crystal & case & method & F_restoring on F at t = 6.74 fs [eV/Å] & F_restoring on F at t = 14.52 fs [eV/Å] & F_restoring on F at t = 23.94 fs [eV/Å] & F_restoring on F at t = 35.11 fs [eV/Å] & F_restoring on F at t = 47.77 fs [eV/Å] & F_restoring on F at t = 63.93 fs [eV/Å] \\
\hline
F/Ge(100) at a coverage of 15.6 nm⁻² (substrate initially bare with p(2×2) buckled dimers) & recoil ejection of F from the surface, 6.694 eV F recoil perpendicular to and away from the surface, outermost site, 1 F–Ge surface bond, cell area 1.28 nm², 0 K, one run & r²SCAN molecular dynamics & 3.48 & 3.15 & 2.00 & 1.06 & 0.58 & 0.35 \\